DFT results

Crystal & Symmetry & Case & Functional & Defect formation energy [eV] \\
\hline
RuAl$_{2}$ & I4/mmm, #139 & neutral hydrogen in an interstitial position (H$_{\mathrm{i}}$), 27-atom host supercell, Ru-rich regime & PET-OMat-S (machine-learned potential) & 0.88 \\